Simulation summary

Within rVV10, Hf3TaS2Te6 (space group P2/m, #10) is found to have a heat of formation of -0.83 eV per atom.